First-principles data

r2SCAN predicts that TiSi2O6 (C2, No. 5) (+2% biaxial strain in the (100) plane) has a softest optical mode frequency at q = 0 (negative if unstable) of 85.86 cm⁻¹, a mean clamped-ion dielectric constant of 2.719 and a directionally averaged long-wavelength refractive index of 1.649.

GFN1-xTB (tight binding) gives B4N3As (P-6m2, No. 187) (on the lattice of B4N3P) (remark: doubtful: it relaxed to a cell whose proportions differ from the given one's by over 8%) a softest optical mode frequency at q = 0 (negative if unstable) of -914.0 cm⁻¹.

MACE-MPA-0 (machine-learned potential) gives Hf2TiO6 (Immm, No. 71) a softest optical mode frequency at q = 0 (negative if unstable) of -123.2 cm⁻¹.

PBE+D3(BJ) gives CdI2-type PtSe2 (+2% biaxial strain in the (0001) plane) a softest optical mode frequency at q = 0 (negative if unstable) of 153.6 cm⁻¹.